Computed values

## ordered Mo3Ga0.5Al0.5 (space group Pm-3)
MACE-MPA-0 (machine-learned potential) results
heat of formation: -0.21 eV per atom

## Si2CGe (space group Cm)
PW91 results
remark: doubtful: it includes the strain energy of another functional's geometry
heat of formation: 0.24 eV per atom